When CoAu6 (R-3m) is calculated with PET-OMat-S (machine-learned potential), the E_f is 0.09 eV atom⁻¹.
We ran HSE on TiNiAgAl (F-43m, No. 216) and found that its E_f is -0.15 eV atom⁻¹.
When Sc5AsBi4 (Immm, No. 71) is calculated with BEEF-vdW (remark: doubtful: it includes the strain energy of another functional's geometry), the E_f is -0.72 eV atom⁻¹.
We ran HSE on LiRhSi2 (P4/nmm) and found that its E_f is -0.49 eV atom⁻¹.
When Zr3ScPt4Pd8 (I4/mmm, No. 139) is calculated with PET-OMat-S (machine-learned potential), the E_f is -0.94 eV atom⁻¹.
When ordered AgAl0.5Ga0.5Te2 (I-4, No. 82) is calculated with GGA-PBEsol, the E_f is -0.26 eV atom⁻¹.
We ran GGA-PBEsol on Na2H4InO4Cl (P4/nmm, No. 129) and found that its E_f is -1.39 eV atom⁻¹.
We ran HSE on TaFe2 (Fd-3m, No. 227) and found that its E_f is 0.01 eV atom⁻¹. Experimentally, TaFe2 (P63/mmc) has a formation enthalpy of -13.8 kcal/mol (298 K).
We ran LDA on Fe7Pt2Pd5 (P4/mmm, No. 123) (remark: doubtful: it includes the strain energy of another functional's geometry) and found that its E_f is -0.01 eV atom⁻¹.
When Zr2Pt6B (Fm-3m) is calculated with PET-MAD-S 1.6 (machine-learned potential), the E_f is -0.87 eV atom⁻¹.
When UFe6Ge6 (P6/mmm, No. 191) is calculated with rVV10 (remark: doubtful), the E_f is -0.10 eV atom⁻¹.
We ran r²SCAN on PuZn2 (P6/mmm) and found that its E_f is -0.36 eV atom⁻¹.
When CoAu2SnIn (P3m1, No. 156) is calculated with GGA-PBEsol, the E_f is -0.03 eV atom⁻¹.
When BaZnIn (P63/mmc) is calculated with MS-PBEl (remark: doubtful: it includes the strain energy of another functional's geometry), the E_f is -0.33 eV atom⁻¹.
We ran vdW-DF3-opt1 on WZrS4 (Cmm2, No. 35) and found that its E_f is -1.16 eV atom⁻¹.
We ran PET-OMat-S (machine-learned potential) on Ti2MoRh (Fm-3m) and found that its E_f is -0.51 eV atom⁻¹.